Calculated properties

Crystal & Space group & System & Theory & Remark & Si-29 contact hyperfine constant [MHz] & Axial component b of the ²⁹Si hyperfine tensor (A∥ = a + 2b) [MHz] \\
\hline
Si & - & Zn$_{Si}$–F$_{i}$ center, charge 0, spin 1/2, about Cs symmetry, nucleus: Si with 3 Si at 2.32 to 2.34 Å and 1 Zn at 2.51 Å, with the most spin & PBEsol on HSE06 geometries & the isotropic part lacks core polarization & -54.7 & -26.6 \\
4H-SiC & P6$_3$mc, hexagonal & O$_{C}$–V$_{C}$ center, 4H polytype, charge +1, spin 1/2, on the hexagonal site of C and the quasi-cubic site of C, about Cs symmetry, nucleus: Si with 2 C at 2.02 to 2.03 Å and 3 Si at 2.35 to 2.63 Å, 2.62 Å from the atom with the most spin & r²SCAN on HSE06 geometries & the isotropic part lacks core polarization & 87.2 & -8.76 \\
quartz (SiO$_2$) & P3$_2$21, trigonal & N$_{O}$–N$_{O}$ center, charge +1, spin 1/2, about C1 symmetry, nucleus: Si with 3 O at 1.59 to 1.62 Å and 1 N at 1.85 Å, 2.79 Å from the atom with the most spin & HSE06 hybrid DFT & the isotropic part lacks core polarization & 17.1 & 0.51 \\
beta-Si3N4 & P63/m & P on Si's site next to interstitial O, charge 0, spin 1/2, about Cs symmetry, nucleus: Si with 4 N at 1.72 to 1.73 Å, 1.72 Å from the atom with the most spin, mean of 2 alike & r²SCAN on HSE06 geometries & the isotropic part lacks core polarization & 32.5 & 0.62 \\